Calculations on Br1 Cl2 Nb1 O1 (C2/m) (under 8 GPa pressure) with rVV10 yield a calculated smallest valence-to-conduction band gap at the same k-point of 1.852 eV. With MS-B86bl, we obtain for Cu2 Hf1 Y1 (P4/mmm) a formation energy of -0.2 eV/atom.